With DFT (LDA), we obtain for HfSnSiGeO8 (Cmm2, #35) (remark: doubtful: it includes the strain energy of another functional's geometry) an energy of mixing from Sn2SiGeO8 and Hf2SiGeO8 in the Cmmm structure of 11.12 meV/atom.